Computed values

| Crystal | Case | Functional | Remark | net Ni GPC at 200 °C [atoms/nm²] |
|---|---|---|---|---|
| thermal ALD of Ni on Ni(111) from Ni(acac)2, then H2O2 | doses: 10 Pa for 2 s then 100 Pa for 10 s, with 5 s purges, acac: acetylacetonate | a mean-field microkinetic model on r²SCAN+rVV10//rev-vdW-DF2 (worse than guessing on published processes) | this model missed its lab check; the model has no sink for the precursor's carbon, so any that stays limits growth; self-limited growth, with solid C favoured | 0.26 |